V4ZnC2Sb (P-6m2, hexagonal) was studied in GGA-PBEsol, where its elastic stiffness constant C33 equals 243.1 GPa, its elastic stiffness constant C44 equals 92.80 GPa, its isotropic Poisson ratio (VRH) equals 0.283, its longitudinal sound velocity vl (polycrystalline) equals 6.325 km/s, its transverse acoustic velocity vT in polycrystalline form equals 3.481 km/s and its Debye temperature ΘD from the average sound velocity equals 498.6 K.
Nb2TiAu2 (I4/mmm, tetragonal) was studied in GGA-PBEsol, where its elastic stiffness constant C33 equals 254.0 GPa, its elastic stiffness constant C44 equals 68.83 GPa, its free-carrier plasma energy averaged over all directions equals 4.146 eV, its ħω_p,ab equals 4.568 eV, its intraband plasma frequency ωp (E ∥ c) equals 3.136 eV and its direction-averaged ρλ equals 10.89 10⁻¹⁶ Ω m².
Ru3Si2 (P-3m1, trigonal) was studied in GGA-PBEsol, where its elastic stiffness constant C33 equals 337.4 GPa, its elastic stiffness constant C44 equals 76.70 GPa, its free-carrier plasma energy averaged over all directions equals 6.312 eV, its ħω_p,ab equals 6.634 eV, its intraband plasma frequency ωp (E ∥ c) equals 5.613 eV and its direction-averaged ρλ equals 6.072 10⁻¹⁶ Ω m².
Within GGA-PBEsol, Ir5Co (P4/mmm) is found to have an elastic stiffness constant C33 of 553.9 GPa, an elastic stiffness constant C44 of 267.5 GPa, a frequency of the highest optical mode at Γ in the computed cell of 258.8 cm⁻¹, a maximum site-projected spin moment of 1.202 Bohr magnetons, an isotropic Poisson ratio (VRH) of 0.237 and a longitudinal sound velocity vl (polycrystalline) of 5.598 km/s.
Hf2Mo (P-3m1, trigonal) was studied in BEEF-vdW, where its elastic stiffness constant C33 equals 217.6 GPa, its elastic stiffness constant C44 equals 44.66 GPa, its isotropic Poisson ratio (VRH) equals 0.368, its longitudinal sound velocity vl (polycrystalline) equals 3.897 km/s, its transverse acoustic velocity vT in polycrystalline form equals 1.779 km/s and its Debye temperature ΘD from the average sound velocity equals 221.1 K.
Cu2CdSiS4 (I-42m, tetragonal) was studied in GGA-PBEsol, where its elastic stiffness constant C33 equals 104.7 GPa, its elastic stiffness constant C44 equals 41.24 GPa, its isotropic Poisson ratio (VRH) equals 0.339, its longitudinal sound velocity vl (polycrystalline) equals 5.368 km/s, its transverse acoustic velocity vT in polycrystalline form equals 2.651 km/s and its Debye temperature ΘD from the average sound velocity equals 334.2 K.
Mg3Zn2 (P-3m1) was studied in GGA-PBEsol, where its elastic stiffness constant C33 equals 117.1 GPa, its elastic stiffness constant C44 equals 37.13 GPa, its free-carrier plasma energy averaged over all directions equals 5.354 eV, its ħω_p,ab equals 5.662 eV, its intraband plasma frequency ωp (E ∥ c) equals 4.677 eV and its direction-averaged ρλ equals 16.93 10⁻¹⁶ Ω m².
Hf4AuGaN2 (P-6m2) was studied in GGA-PBEsol, where its elastic stiffness constant C33 equals 305.8 GPa, its elastic stiffness constant C44 equals 102.6 GPa, its isotropic Poisson ratio (VRH) equals 0.272, its longitudinal sound velocity vl (polycrystalline) equals 4.752 km/s, its transverse acoustic velocity vT in polycrystalline form equals 2.661 km/s and its Debye temperature ΘD from the average sound velocity equals 354.8 K.
BaTiTa2O8 (P-3m1, trigonal) was studied in GGA-PBEsol, where its elastic stiffness constant C33 equals 95.89 GPa, its elastic stiffness constant C44 equals 22.60 GPa, its isotropic Poisson ratio (VRH) equals 0.326, its longitudinal sound velocity vl (polycrystalline) equals 4.397 km/s, its transverse acoustic velocity vT in polycrystalline form equals 2.232 km/s and its Debye temperature ΘD from the average sound velocity equals 291.3 K.
Within GGA-PBEsol, Hf3Ta2NbC6 (P-3m1, trigonal) is found to have an elastic stiffness constant C33 of 538.2 GPa, an elastic stiffness constant C44 of 239.2 GPa, an isotropic Poisson ratio (VRH) of 0.205, a longitudinal sound velocity vl (polycrystalline) of 6.748 km/s, a transverse acoustic velocity vT in polycrystalline form of 4.109 km/s and a Debye temperature ΘD from the average sound velocity of 598.1 K.
ZrNbZn6 (P4/mmm, tetragonal) was studied in GGA-PBEsol, where its elastic stiffness constant C33 equals 178.3 GPa, its elastic stiffness constant C44 equals 87.83 GPa, its isotropic Poisson ratio (VRH) equals 0.279, its longitudinal sound velocity vl (polycrystalline) equals 5.160 km/s, its transverse acoustic velocity vT in polycrystalline form equals 2.859 km/s and its Debye temperature ΘD from the average sound velocity equals 382.0 K.
Within GGA-PBEsol, Nb2Ru (P-3m1, trigonal) is found to have an elastic stiffness constant C33 of 341.8 GPa, an elastic stiffness constant C44 of 117.8 GPa, an isotropic Poisson ratio (VRH) of 0.320, a longitudinal sound velocity vl (polycrystalline) of 6.058 km/s, a transverse acoustic velocity vT in polycrystalline form of 3.118 km/s and a Debye temperature ΘD from the average sound velocity of 412.5 K.
ordered W0.5Mo0.5O3 (R3m, rhombohedral) was studied in revPBE0, where its elastic stiffness constant C33 equals 188.7 GPa, its elastic stiffness constant C44 equals 14.44 GPa, its isotropic Poisson ratio (VRH) equals 0.422, its longitudinal sound velocity vl (polycrystalline) equals 5.170 km/s, its transverse acoustic velocity vT in polycrystalline form equals 1.903 km/s and its Debye temperature ΘD from the average sound velocity equals 265.6 K.
Na2MnSnCl6 (R3) was studied in GGA-PBEsol, where its elastic stiffness constant C33 equals 40.97 GPa, its elastic stiffness constant C44 equals 13.52 GPa, its maximum site-projected spin moment equals 4.402 Bohr magnetons, its isotropic Poisson ratio (VRH) equals 0.343, its longitudinal sound velocity vl (polycrystalline) equals 3.923 km/s and its transverse acoustic velocity vT in polycrystalline form equals 1.920 km/s.
Within HSE, ordered Sn0.5Ge1.5C (P3m1, trigonal) is found to have an elastic stiffness constant C33 of 264.4 GPa, an elastic stiffness constant C44 of 68.08 GPa, an isotropic Poisson ratio (VRH) of 0.230, an empirical-model Hv of 10.90 GPa, a longitudinal sound velocity vl (polycrystalline) of 5.892 km/s and a transverse acoustic velocity vT in polycrystalline form of 3.491 km/s.
Within LDA, TiZrSn2Bi2 (P4mm) is found to have an elastic stiffness constant C33 of 176.9 GPa, an elastic stiffness constant C44 of 57.42 GPa, an isotropic Poisson ratio (VRH) of 0.227, a longitudinal sound velocity vl (polycrystalline) of 4.248 km/s, a transverse acoustic velocity vT in polycrystalline form of 2.524 km/s and a Debye temperature ΘD from the average sound velocity of 293.4 K.
RbKNaAs (P63mc) was studied in LDA, where its elastic stiffness constant C33 equals 31.02 GPa, its elastic stiffness constant C44 equals 10.12 GPa, its isotropic Poisson ratio (VRH) equals 0.256, its longitudinal sound velocity vl (polycrystalline) equals 3.439 km/s, its transverse acoustic velocity vT in polycrystalline form equals 1.970 km/s and its Debye temperature ΘD from the average sound velocity equals 206.6 K.
Within r²SCAN, scheelite-type LuVO4 (I41/a) is found to have an elastic stiffness constant C33 of 243.5 GPa, an elastic stiffness constant C44 of 61.28 GPa, an isotropic Poisson ratio (VRH) of 0.322, a longitudinal sound velocity vl (polycrystalline) of 6.005 km/s, a transverse acoustic velocity vT in polycrystalline form of 3.077 km/s and a Debye temperature ΘD from the average sound velocity of 456.2 K.
Within GGA-PBEsol, Na2BaSnCl6 (R3, rhombohedral) is found to have an elastic stiffness constant C33 of 20.33 GPa, an elastic stiffness constant C44 of 8.68 GPa, an isotropic Poisson ratio (VRH) of 0.344, a longitudinal sound velocity vl (polycrystalline) of 3.047 km/s, a transverse acoustic velocity vT in polycrystalline form of 1.486 km/s and a Debye temperature ΘD from the average sound velocity of 162.3 K.
Within LDA, MgYNO (P4/mmm, tetragonal) is found to have an elastic stiffness constant C33 of 387.3 GPa, an elastic stiffness constant C44 of 124.6 GPa, an isotropic Poisson ratio (VRH) of 0.208, a longitudinal sound velocity vl (polycrystalline) of 8.232 km/s, a transverse acoustic velocity vT in polycrystalline form of 5.001 km/s and a Debye temperature ΘD from the average sound velocity of 715.8 K.
Within GGA-PBEsol, Ti4PtCu (P4/mmm, tetragonal) is found to have an elastic stiffness constant C33 of 169.5 GPa, an elastic stiffness constant C44 of 98.26 GPa, an isotropic Poisson ratio (VRH) of 0.324, a longitudinal sound velocity vl (polycrystalline) of 5.345 km/s, a transverse acoustic velocity vT in polycrystalline form of 2.726 km/s and a Debye temperature ΘD from the average sound velocity of 366.6 K.
Within HSE, Ti3RePd2 (P4/mmm, tetragonal) is found to have an elastic stiffness constant C33 of 228.6 GPa, an elastic stiffness constant C44 of 36.36 GPa, an isotropic Poisson ratio (VRH) of 0.378, a longitudinal sound velocity vl (polycrystalline) of 5.065 km/s, a transverse acoustic velocity vT in polycrystalline form of 2.245 km/s and a Debye temperature ΘD from the average sound velocity of 302.6 K.
Within GGA-PBEsol, Ti3Pt2Si (P4/mmm, tetragonal) is found to have an elastic stiffness constant C33 of 330.0 GPa, an elastic stiffness constant C44 of 105.0 GPa, an isotropic Poisson ratio (VRH) of 0.309, a longitudinal sound velocity vl (polycrystalline) of 5.369 km/s, a transverse acoustic velocity vT in polycrystalline form of 2.820 km/s and a Debye temperature ΘD from the average sound velocity of 383.8 K.
Within LDA, SrBeSbH (P3m1) is found to have an elastic stiffness constant C33 of 84.39 GPa, an elastic stiffness constant C44 of 46.99 GPa, an isotropic Poisson ratio (VRH) of 0.184, a longitudinal sound velocity vl (polycrystalline) of 4.824 km/s, a transverse acoustic velocity vT in polycrystalline form of 3.002 km/s and a Debye temperature ΘD from the average sound velocity of 377.6 K.
Within HSE, CaAgZnSi2 (I-4m2) is found to have an elastic stiffness constant C33 of 154.6 GPa, an elastic stiffness constant C44 of 57.58 GPa, an isotropic Poisson ratio (VRH) of 0.236, a longitudinal sound velocity vl (polycrystalline) of 5.475 km/s, a transverse acoustic velocity vT in polycrystalline form of 3.219 km/s and a Debye temperature ΘD from the average sound velocity of 400.4 K.
Cs2ZnF4 (I4/mmm) was studied in GGA-PBEsol, where its elastic stiffness constant C33 equals 48.35 GPa, its elastic stiffness constant C44 equals 8.92 GPa, its isotropic Poisson ratio (VRH) equals 0.310, its longitudinal sound velocity vl (polycrystalline) equals 3.183 km/s, its transverse acoustic velocity vT in polycrystalline form equals 1.669 km/s and its Debye temperature ΘD from the average sound velocity equals 209.7 K.
AlIn5N6 (R3, rhombohedral) was studied in GGA-PBEsol, where its elastic stiffness constant C33 equals 243.4 GPa, its elastic stiffness constant C44 equals 54.82 GPa, its isotropic Poisson ratio (VRH) equals 0.312, its empirical-model Hv equals 9.331 GPa, its longitudinal sound velocity vl (polycrystalline) equals 5.889 km/s and its transverse acoustic velocity vT in polycrystalline form equals 3.076 km/s.
Within GGA-PBEsol, NaGaGeSe4 (I-4, tetragonal) is found to have an elastic stiffness constant C33 of 22.47 GPa, an elastic stiffness constant C44 of 11.42 GPa, a frequency of the highest optical mode at Γ in the computed cell of 281.1 cm⁻¹, an isotropic Poisson ratio (VRH) of 0.326, a longitudinal sound velocity vl (polycrystalline) of 2.707 km/s and a transverse acoustic velocity vT in polycrystalline form of 1.375 km/s.
Within GGA-PBEsol, Ti2MoAl (P42/mmc, tetragonal) is found to have an elastic stiffness constant C33 of 312.8 GPa, an elastic stiffness constant C44 of 28.89 GPa, an isotropic Poisson ratio (VRH) of 0.375, a longitudinal sound velocity vl (polycrystalline) of 5.995 km/s, a transverse acoustic velocity vT in polycrystalline form of 2.680 km/s and a Debye temperature ΘD from the average sound velocity of 360.4 K.
V8Pd (I4/mmm) was studied in GGA-PBEsol, where its elastic stiffness constant C33 equals 295.2 GPa, its elastic stiffness constant C44 equals 56.61 GPa, its isotropic Poisson ratio (VRH) equals 0.353, its longitudinal sound velocity vl (polycrystalline) equals 6.367 km/s, its transverse acoustic velocity vT in polycrystalline form equals 3.038 km/s and its Debye temperature ΘD from the average sound velocity equals 431.7 K.
Within rVV10, TaTi3S4Se4 (P3m1, trigonal) is found to have an elastic stiffness constant C33 of 46.52 GPa, an elastic stiffness constant C44 of 2.63 GPa and an isotropic Poisson ratio (VRH) of 0.345.
Within GGA-PBEsol, Ti2PtNiAl2 (P-6m2, hexagonal) is found to have an elastic stiffness constant C33 of 205.9 GPa, an elastic stiffness constant C44 of 28.21 GPa, a free-carrier plasma energy averaged over all directions of 4.606 eV, a ħω_p,ab of 2.973 eV, an intraband plasma frequency ωp (E ∥ c) of 6.780 eV and a direction-averaged ρλ of 9.605 10⁻¹⁶ Ω m².